According to r2SCAN molecular dynamics, the recoil ejection of MoF6S2 from the surface of MoS2 monolayer after addition of F at an areal density of 5.7 per square nanometre (single 0.5506 eV recoil event, entire MoF6S2 fragment knocked perpendicularly away from the surface, initially held by 1 Mo–S bond with its Mo atom 2.59 Å lower than the highest atom, lateral cell area 1.40 nm², 0 K) has a magnetic moment within the MoF6S2's atomic spheres (at 86.5 fs) of 0.00 μB, a magnetic moment within the MoF6S2's atomic spheres (at 191.11 fs) of 0.00 μB and a magnetic moment within the MoF6S2's atomic spheres (at 338.22 fs) of 0.11 μB.